Within DFT-LDA, GaAlN2 (Cm) (+0.5% uniaxial strain along [010]) is found to have a mean electron effective mass of 0.26 m_e. CSi₃O₈ (#65) was studied in DFT (PBEsol), where its mean electron effective mass equals 0.55 m_e.